DFT results

NH2/NH-terminated amorphous Si3N4 (4.3 NH2/nm², 4.3 NH/nm²), reaction [CHO2]* + Hf(NMe2)4 → NMe2* + [CHO2]Hf(NMe2)3 (Hf(NMe2)4 = tetrakis(dimethylamido)hafnium) at a full inhibitor layer of HCOOH (bound by HCOOH + NH2* → CHO2* + NH3; 4.3 per nm²), 1.16 nm² cell, gas at 10 Pa
functional: transition-state theory on optB88-vdW//r2SCAN+rVV10
remark: not checked against measurements; an unconfirmed saddle; its edge-sharing tetrahedra may be unusually reactive; one patch of a glass that a learned potential made; other bonds change too; the slab has a lower form; with estimated vibrations
log10 of the net rate per site in s⁻¹ at 150 °C, ignoring competing reactions: -1.8
log10 of the net rate per site in s⁻¹ at 250 °C, ignoring competing reactions: -2.4
log10 of the net rate per site in s⁻¹ at 350 °C, ignoring competing reactions: -2.9

(101) surface of α-cristobalite SiO2 with a single-silanol density of 4.9 nm⁻², etch step (*O)2TiF2 + HF(g) + H2O(g) → (*O)TiF3 + *OH + H2O(g) (HF breaking the Ti-O back bond, with H2O as the proton's relay; once the site has reacted with 1 HF; Ti in place of the reacting Si atom; the site also has a dative bond to *OH), 1.63 nm² cell
functional: transition-state theory on RPBE//r2SCAN+rVV10
remark: r2SCAN+rVV10 missed its lab check on barriers; the products lie above the transition state
log10 of the elementary-step rate constant in s⁻¹ from the adsorbed state at T = 25 °C: 5.4
log10 of the elementary-step rate constant in s⁻¹ from the adsorbed state at T = 250 °C: 9.1
log10 of the elementary-step rate constant in s⁻¹ from the adsorbed state at T = 600 °C: 11.0

reduced-density amorphous InGaZnO4 (ρ = 5.53 g cm⁻³), O atom (of those within 4 Å) whose 1s level changes most at an O vacancy holding one H (charge -1; with two electrons trapped on metals)
functional: LAK ΔSCF on r2SCAN geometries
remark: not checked against measurements; a learned potential made the glass; without the cell's charged background, about 0.2 eV higher per unit of positive charge; some sites may ionize in a larger cell; some sites aren't minima in HSE06; some sites include a lasting rearrangement of the glass; most sites are probably less stable than at charge +1
site-averaged O 1s CLS (24 sites, site BE minus mean O BE in the defect-free film): -0.27 eV
O 1s BE shift vs. the defect-free film's O mean (lowest of 24 sites): -1.28 eV
O 1s core-level shift (CLS) from the mean O 1s BE of the defect-free film, maximum across 24 sites: 0.92 eV
mean core-level binding-energy shift ΔEB of O 1s (3 sites bonded to 2 In and 1 Ga, zero at the O average of the defect-free film): -0.35 eV
site-averaged O 1s CLS in 1 In + 1 Ga + 1 Zn coordination (6 sites, site BE minus mean O BE in the defect-free film): -0.57 eV
site-averaged O 1s CLS in 1 In + 1 Ga + 2 Zn coordination (3 sites, site BE minus mean O BE in the defect-free film): -0.17 eV

gaseous ZnPh, name: phenylzinc
functional: ωB97M-V//ωB97X-D3(BJ)
remark: not checked against measurements
first vertical ionization energy: 7.22 eV
AIE: 7.10 eV
vertical electron affinity: 1.04 eV
adiabatic electron affinity EA_ad: 1.18 eV
anion vertical detachment energy: 1.34 eV